{"compound": "CsAgCdS2", "space_group": "I-4m2, no. 119", "method": "DFT-PBEsol", "formation energy [eV atom⁻¹]": -0.69}
{"compound": "ScTaCoSi2", "space_group": "C2/m, no. 12", "system": "at the lattice parameters of ScZrCoSi2", "method": "DFT (r2SCAN)", "D(E) averaged from about 0.2 eV below to about 0.2 eV above E_F [states/eV per atom]": 0.637}
{"compound": "Ba6Bi3N2", "space_group": "I4/mmm, no. 139", "method": "MACE-MPA-0 (machine-learned potential)", "compression modulus [GPa]": 16}
{"compound": "Ba4Zr3O10", "space_group": "I4/mmm", "method": "hybrid DFT (HSE06)", "computed band-gap energy [eV]": 4.72}
{"compound": "ScCu2Zn", "space_group": "Pm-3m, no. 221", "method": "OFR2", "remark": "doubtful: it includes the strain energy of another functional's geometry", "formation energy [eV atom⁻¹]": -0.19}
{"compound": "CuZnHgBS4", "space_group": "I-4, no. 82", "method": "DFT (r2SCAN)", "harmonic mean of the directional hole effective masses [mₑ]": 0.780}
{"compound": "Ru3Co4Ni", "space_group": "Pm, no. 6", "method": "SOGGA", "magnetization M [Bohr magnetons per atom]": 0.51}
{"compound": "Cd2Hg4S3Se3", "space_group": "Cm", "system": "-2.4% biaxial strain in the (100) plane", "method": "DFT (r2SCAN)", "distance from Cd to its farthest first-shell neighbor [Å]": 2.644, "out-of-plane strain ε_⊥ for the (100) orientation [%]": 3.614}
{"compound": "Ti5Mo4Al", "space_group": "P4/mmm, no. 123", "method": "AM05+SOC", "D(E) averaged from about 0.2 eV below to about 0.2 eV above E_F [states/eV per atom]": 1.375}
{"compound": "CdSnSSe", "space_group": "Pmm2, no. 25", "method": "DFT (LDA)", "D(E) averaged from about 0.2 eV below to about 0.2 eV above E_F [states/eV per atom]": 0.271}
{"compound": "SrSbAsO6", "space_group": "P-31c, no. 163", "method": "HSEsol", "median energy of optical transitions [eV]": 11.86}
{"compound": "Ba2Cu2BiAs", "space_group": "P-6m2, no. 187", "system": "at 1.5 GPa", "method": "DFT-PBEsol", "average volume per atom [Å³ per atom]": 26.2}